Computed values

According to rSCAN, a two-dimensional (2D) nanosheet of ZnTe in R-3m, No. 166 (number of layers: 3) has an effective mass of electrons of 0.11 m_0.
At the DFT (r2SCAN) level, AlBiTaNbO8 in P2 shows an effective mass of electrons of 1.63 m_0.
At the DFT-PBEsol level, In2GeTe6 in C2/c, No. 15 shows an effective mass of electrons of 0.32 m_0.
At the GAM level, SnSr3Ge2F18 in R32, No. 155 shows an effective mass of electrons of 0.71 m_0.
According to DFT-PBEsol, Sn2Pb2MgTe5 in Cm, No. 8 (remark: doubtful: the gap is so narrow that the bands may be inverted) has an effective mass of electrons of 0.14 m_0.
According to rVV10, a two-dimensional (2D) nanosheet of Ga2Te5 in Cmc2_1, No. 36 (layer count 1) has an effective mass of electrons of 0.23 m_0.
At the DFT-PBEsol level, Hf2PbBaO6 in Fm-3m, No. 225 shows an effective mass of electrons of 0.36 m_0.
At the r2SCAN+rVV10 level, RhTeBr in P2_1/m, No. 11 shows an effective mass of electrons of 0.36 m_0.
At the HISS level, Al2ScYN4 in R3m, No. 160 shows an effective mass of electrons of 0.37 m_0.
At the DFT (r2SCAN) level, SrCaGe4O10 in P1 (remark: doubtful) shows an effective mass of electrons of 0.35 m_0.
At the DFT-PBEsol level, rhombohedral USrO4 (remark: doubtful) shows an effective mass of electrons of 4.43 m_0.
According to DFT (r2SCAN), BaBePH in P3m1 has an effective mass of electrons of 0.88 m_0.
At the PBEsol+D3(BJ) level, Cs2I3BrF2 in I4mm, No. 107 shows an effective mass of electrons of 0.41 m_0.
According to rMGGAC, AlGaSe3 in Cmc2_1, No. 36 has an effective mass of electrons of 0.58 m_0.
At the DFT (LDA) level, Li3NaC4N4 in Pm, No. 6 shows an effective mass of electrons of 1.58 m_0.
According to BLYP+D3(BJ), B5P2AsSb2 in R3m has an effective mass of electrons of 0.32 m_0.